Computed values

According to r2SCAN ΔSCF, germanium incorporated on the nitrogen sublattice (Ge_N) in beta-trisilicon tetranitride (charge +3, on the N site with 3 Si at 1.73 to 1.74 Å, atom: Si with 3 N at 1.71 to 1.75 Å, 1.7 Å from the defect) (remark: such values missed their lab check; the frozen core may make Si's shifts 10 to 20% too large) has a Si 2p core-level shift relative to the perfect crystal of 0.89 eV, an initial-state contribution to the Si 2p core-level shift relative to the perfect crystal of 1.57 eV and a core-hole screening component of the silicon 2p XPS chemical shift vs. the defect-free crystal of -0.68 eV.